Within HSE06+rVV10 on r2SCAN+rVV10 geometries, Na single atom on free-standing 1L 1H-MoS2 with three S column vacancies about one ring (remark: not checked against measurements) is found to have an Eb for penetration through the sheet, from the landing site of 3.73 eV.